DFT results

monoclinic tin vanadium oxide (SnV$_4$O$_{12}$) (C2, monoclinic), manganese-on-vanadium substitution by the study of a defect (r2SCAN, along one configuration coordinate) => FWHM of the defect emission band at 300 K 0.63 eV, defect Huang-Rhys factor S 8.0
brownmillerite Sr$_2$In$_2$O$_5$ (Ima2, orthorhombic), silver-on-indium substitution by the study of a defect (r2SCAN, along one configuration coordinate) => FWHM of the defect emission band at 300 K 0.52 eV, defect Huang-Rhys factor S 12.9
BiCoC3O3 (I41/amd), Ni on Co's site by the study of a defect (r2SCAN+rVV10, along one configuration coordinate) => FWHM of the defect emission band at 300 K 0.37 eV, defect Huang-Rhys factor S 5.1
wurtzite ZnO (P6$_3$mc, hexagonal), gold-on-zinc substitution by the study of a defect (r2SCAN, along one configuration coordinate) => FWHM of the defect emission band at 300 K 0.41 eV
tetragonal Al$_2$CS (I$\bar{4}$2d, tetragonal), lithium-on-aluminum substitution by the study of a defect (r2SCAN, along one configuration coordinate) => FWHM of the defect emission band at 300 K 0.48 eV, defect Huang-Rhys factor S 10.5
Mg4TeSe2S (P-4m2), Si on Te's site by the study of a defect (r2SCAN+rVV10, along one configuration coordinate) => FWHM of the defect emission band at 300 K 0.63 eV, defect Huang-Rhys factor S 68.9
Ba3ScBi3 (Cmce), Cu on Sc's site by the study of a defect (r2SCAN+rVV10, along one configuration coordinate) => FWHM of the defect emission band at 300 K 0.24 eV, defect Huang-Rhys factor S 18.7
tetragonal ordered Zr$_{0.75}$Ti$_{0.25}$O$_2$ (I$\bar{4}$2m, tetragonal), magnesium-on-zirconium substitution by the study of a defect (r2SCAN, along one configuration coordinate) => FWHM of the defect emission band at 300 K 0.68 eV, defect Huang-Rhys factor S 24.7